DFT-r2SCAN run on Ti3W2Al (P4/mmm) finished: ρ = 9.275 g/cm^3, average nearest-neighbor distance = 2.719 Å, a = 3.229 Å, lattice parameter c = 9.242 Å, mean distance between the titanium site and the 14 closest atoms = 2.937 Å
HISS run on face-centered cubic gold, uniaxial strain ∥ [001]: +3%, transverse dimensions constant finished: electronic density of states near the Fermi level (within about 0.2 eV) = 0.226 states/eV per atom, average vF = 17.16 10⁵ m/s, strain energy Es = 8.169 meV per atom, σ_uniaxial (tensile > 0) = 4.522 GPa
DFT-r2SCAN run on ZrTiW (Imma) finished: a = 5.210 Å, lattice parameter b = 5.671 Å, lattice parameter c = 7.559 Å, ρ = 9.604 g/cm^3, average nearest-neighbor distance = 2.804 Å
DFT (LDA) run on Hf2VMo2 (R-3m), +3.6% uniaxial strain along [11-20] finished: electronic density of states near the Fermi level (within about 0.2 eV) = 1.133 states/eV per atom